With r2SCAN-D4//ωB97X-D3(BJ), we obtain for the gas-phase ion-pair formation e⁻ + PCl2(OiPr) → PCl2⁻ + OiPr⁺ (rearranged) + e⁻ (remark: not checked against measurements) a thermochemical reaction threshold ΔE(0 K) of 7.83 eV.
Calculations on the gas-phase dissociation InCl3(thf)⁻ (in loosely held pieces) → InCl2(thf)⁻ + Cl (thf: tetrahydrofuran) with ωB97M-V//ωB97X-D3(BJ) (remark: not checked against measurements) yield a dissociation energy D_0 of 2.72 eV.